Computed values

Within PBE0, the complex formed by an Al dopant on a Si site and a P dopant on a Si site in zircon-type hafnium silicate (remark: Al_Si–P_Si(-2) has rearranged away from the named sites) is found to have a transition level above valence band (0/-2) of 6.36 eV.

A randomly mixed alloy of Y1.5La1.5Ru (Pnma) was studied in DFT (r2SCAN) (remark: The cell didn't keep the structure that is given, since the atoms of one kind of site moved 0.26 Å together, so its values are those of a distorted form), where its volume equals 29 Å³ per atom.